## Sr2CaN (Immm)
r²SCAN+rVV10 results
bulk elastic modulus: 25 GPa

## orthorhombic intermetallic ZrW6Mo5 (Immm, orthorhombic)
r²SCAN results
Vzz(Zr): -1.42 ×10²¹ V/m²
Zr quadrupolar asymmetry parameter ηQ: 0.72
magnitude of e²qQ/h at the Zr site: 6.05 MHz
highest nuclear quadrupole resonance frequency of zirconium: 1.68 MHz

## YIrAl5 (P4/mmm)
r²SCAN results
reflectance dip wavelength: 420 nm
reflectance at the local minimum of the reflection spectrum: 44 %

## trigonal potassium calcium plutonium chloride KCaPuCl6 (P-31c, trigonal)
r²SCAN+U results
E above hull: 21 meV/atom
density: 3.03 g/cm3

## monoclinic iron tungsten chloride FeWCl5 (C2/c, monoclinic)
r²SCAN+U+rVV10 results
shear modulus: 8.7 GPa
Young's modulus: 22.8 GPa
Poisson coefficient: 0.32
density: 4.25 g/cm3
bulk modulus B: 19.6 GPa
A^U: 2.5

## Y6Pd2Au (Immm)
r²SCAN results
Fermi-level DOS projected onto Y 4d orbitals (per eV per Y atom): 1.04
Fermi-level DOS projected onto Pd 4d orbitals (per eV per Pd atom): 0.11
Fermi-level DOS projected onto Au 5d orbitals (per eV per Au atom): 0.12

## orthorhombic Ag2GeMgS4 (Pmn21, orthorhombic)
HSE06 results
computed smallest direct gap: 2.21 eV
computed electronic band gap Eg with SOC included: 2.21 eV

## tetragonal intermetallic Pd14PtZn (P4/mmm, tetragonal)
r²SCAN results
spontaneous magnetization: 0.25 T
Fermi-level spin polarization: -53 %

## Ir2GeSi (P21/c)
r²SCAN results
5d orbital population per Ir atom (occupied states): 8.1
occupied Ir 5d band centre relative to EF: -3.19 eV
4s orbital population per Ge atom (occupied states): 1.4
occupied Ge 4s band centre relative to EF: -9.22 eV
4p orbital population per Ge atom (occupied states): 2.7
occupied Ge 4p band centre relative to EF: -4.16 eV

## monoclinic sodium chromium plutonium selenide Na3CrPu2Se6 (C2/m, monoclinic)
r²SCAN results
spontaneous magnetization: 0.50 T

## orthorhombic intermetallic TaPd5Pt2 (Pbam, orthorhombic)
r²SCAN results
Im ε_inter at ħω = 3 eV: 19
Im ε_inter at ħω = 5 eV: 5.9

## YTe2S (Cmcm)
r²SCAN+rVV10 results
Im ε_inter at ħω = 3 eV: 4.0
Im ε_inter at ħω = 5 eV: 8.7